Simulation summary

compound & space group & theory & average DOS within approximately ±0.2 eV of the Fermi level [states/eV per atom] \\
\hline
monoclinic InBiTe2 & C2/c & hybrid DFT (HSE06) & 0.254 \\